Simulation summary

## Ca2Mg3Pt2Sn (Cm)
DFT (r2SCAN) results
bare plasma frequency ωpl: 3.54 eV
vF,rms: 5.13 ×10⁵ m/s
λ × ρ0: 21.5 ×10⁻¹⁶ Ω m²
plasma frequency along the direction where it is lowest: 2.17 eV
largest principal value of ωp: 4.47 eV
ρ × λ (best axis): 12.8 ×10⁻¹⁶ Ω m²